{"formula": "MnRu₄Pb₃", "sg": "I4/mmm, #139", "xc": "AM05", "density of electronic states g(E) within roughly 0.4 eV on either side of the Fermi level [states/eV per atom]": 0.672, "maximum local spin moment [μ_B]": 3.528}
{"formula": "CaPd₄O₈", "sg": "R3̄m, #166", "case": "+3% biaxial strain parallel to (0001), zero out-of-plane strain", "xc": "DFT (PBEsol)", "remark": "doubtful: the average over energy may be far from the value at the Fermi level itself, and can even change the other way", "density of electronic states g(E) within roughly 0.4 eV on either side of the Fermi level [states/eV per atom]": 0.705}
{"formula": "Ti₅Mo₃C₂N₂", "sg": "C2, #5", "case": "shear strain of +6.75% between the [100] and [010] directions", "xc": "DFT (PBEsol)", "density of electronic states g(E) within roughly 0.4 eV on either side of the Fermi level [states/eV per atom]": 0.630, "strain-induced change in total energy [meV atom⁻¹]": 17.53, "shearing stress [GPa]": 6.830}
{"formula": "Co₂Ge₃Si", "sg": "Aem2, #39", "xc": "DFT (r2SCAN)", "density of electronic states g(E) within roughly 0.4 eV on either side of the Fermi level [states/eV per atom]": 0.356}
{"formula": "AgIn5", "sg": "I4/mcm", "case": "at 3 GPa", "xc": "r2SCAN+D3(BJ)", "remark": "doubtful", "density of electronic states g(E) within roughly 0.4 eV on either side of the Fermi level [states/eV per atom]": 0.321}
{"formula": "TiMo₃V₂N₆", "sg": "P3m1, #156", "xc": "DFT (r2SCAN)", "density of electronic states g(E) within roughly 0.4 eV on either side of the Fermi level [states/eV per atom]": 0.461}
{"formula": "NbVF₆", "sg": "I4/mmm, #139", "case": "+2% isotropic strain within the (110) plane", "xc": "BEEF-vdW", "density of electronic states g(E) within roughly 0.4 eV on either side of the Fermi level [states/eV per atom]": 0.515, "maximum local spin moment [μ_B]": 2.449}
{"formula": "W₄Te₇S", "sg": "Pm, #6", "case": "+1.5% isotropic strain within the (001) plane", "xc": "r2SCAN+rVV10", "density of electronic states g(E) within roughly 0.4 eV on either side of the Fermi level [states/eV per atom]": 0.256}
{"formula": "MnRuIrGa", "sg": "R3m", "xc": "DFT (r2SCAN)", "density of electronic states g(E) within roughly 0.4 eV on either side of the Fermi level [states/eV per atom]": 0.495, "maximum local spin moment [μ_B]": 3.520}
{"formula": "Pd2AlSn", "sg": "P21/c", "case": "-1.6% uniaxial strain along [001]", "xc": "hybrid DFT (HSE06)", "density of electronic states g(E) within roughly 0.4 eV on either side of the Fermi level [states/eV per atom]": 0.220, "strain-induced change in total energy [meV atom⁻¹]": 1.609, "axial stress under uniaxial loading (tensile positive) [GPa]": -1.825}
{"formula": "alpha-Sr₂CrO₄", "sg": "I4/mmm, #139", "case": "↑↑↓ spin order", "xc": "BLYP", "density of electronic states g(E) within roughly 0.4 eV on either side of the Fermi level [states/eV per atom]": 0.442, "DOS spin polarization near EF [%]": 23.02, "maximum local spin moment [μ_B]": 1.893}
{"formula": "Ni₆Au₂Sn₄BiSb", "sg": "P1, #1", "xc": "hybrid DFT (HSE06)", "density of electronic states g(E) within roughly 0.4 eV on either side of the Fermi level [states/eV per atom]": 0.346}